{"formula": "ZnCaBaTe3", "sg": "Cmcm, orthorhombic", "case": "neutral Zn vacancy, simulation box of 36 atoms", "xc": "r²SCAN", "mean outward shift of the defect site's first shell of neighbours [Å]": -0.019, "largest shift of a host atom [Å]": 0.126}
{"formula": "Zn4NbTi", "sg": "F-43m, cubic", "case": "neutral Zn vacancy, simulation box of 24 atoms", "xc": "r²SCAN", "mean outward shift of the defect site's first shell of neighbours [Å]": -0.097, "largest shift of a host atom [Å]": 0.117}
{"formula": "Ru2NbTi", "sg": "P4/mmm, tetragonal", "case": "neutral Ti-on-Nb antisite, simulation box of 32 atoms", "xc": "r²SCAN", "mean outward shift of the defect site's first shell of neighbours [Å]": -0.044, "largest shift of a host atom [Å]": 0.132}
{"formula": "zirconium triiodide", "sg": "P-31m, trigonal", "case": "neutral I vacancy, simulation box of 24 atoms", "xc": "r2SCAN+D3(BJ)", "mean outward shift of the defect site's first shell of neighbours [Å]": 0.157, "largest shift of a host atom [Å]": 0.211}
{"formula": "GaAl4B3N8", "sg": "Cm", "case": "neutral Al vacancy (site 3 of 4), 48-atom cell", "xc": "r²SCAN", "mean outward shift of the defect site's first shell of neighbours [Å]": 0.129, "largest shift of a host atom [Å]": 0.149}
{"formula": "NbTiZr4N6", "sg": "P3m1, trigonal", "case": "neutral N vacancy (site 5 of 6), simulation box of 48 atoms", "xc": "r²SCAN", "mean outward shift of the defect site's first shell of neighbours [Å]": -0.006, "largest shift of a host atom [Å]": 0.040}
{"formula": "TiS2I2", "sg": "C2/m, monoclinic", "case": "neutral Ti-on-I antisite, simulation box of 30 atoms", "xc": "r2SCAN+D3(BJ)", "mean outward shift of the defect site's first shell of neighbours [Å]": 0.322, "largest shift of a host atom [Å]": 2.438}
{"formula": "Ru12Sc2P7", "sg": "P-6, hexagonal", "case": "neutral P vacancy (5-fold site), simulation box of 42 atoms", "xc": "r²SCAN", "mean outward shift of the defect site's first shell of neighbours [Å]": -0.162, "largest shift of a host atom [Å]": 0.358}
{"formula": "Fe2YGeP", "sg": "I4mm, tetragonal", "case": "neutral Ge-on-P antisite, simulation box of 25 atoms", "xc": "r²SCAN", "mean outward shift of the defect site's first shell of neighbours [Å]": 0.078, "largest shift of a host atom [Å]": 0.079}
{"formula": "AlPtCoTi", "sg": "I-4m2, tetragonal", "case": "neutral Ti-on-Al antisite, simulation box of 32 atoms", "xc": "r²SCAN", "mean outward shift of the defect site's first shell of neighbours [Å]": 0.019, "largest shift of a host atom [Å]": 0.042}
{"formula": "In6NP5", "sg": "Pmm2, orthorhombic", "case": "neutral P vacancy (site 3 of 3), simulation box of 24 atoms", "xc": "r²SCAN", "mean outward shift of the defect site's first shell of neighbours [Å]": -0.246, "largest shift of a host atom [Å]": 0.308}
{"formula": "Rb2MoBr5I", "sg": "I4mm", "case": "neutral I-on-Br antisite (5-fold site), 36-atom cell", "xc": "r²SCAN", "mean outward shift of the defect site's first shell of neighbours [Å]": 0.057, "largest shift of a host atom [Å]": 0.100}